Calculated properties

Formula; Space group; Method; E_f [eV/atom]
TiTeSe4; C2/m, #12; r²SCAN+rVV10; -0.63
Na2TlNpBr8; P2/m; r²SCAN+rVV10; -1.41
YZrRu6B4; Pmmm, #47; r²SCAN; -0.51
La3Ce2PuN6; C2/m; r²SCAN; -1.59
YbPd2SiP; I4mm, #107; r²SCAN; -0.98
CaAg2Al; Pnma, #62; r²SCAN; -0.29
La2Ru5B4; Fmmm, #69; r²SCAN; -0.49
SrPuIrO6; P-31c, #163; r²SCAN+U; -2.27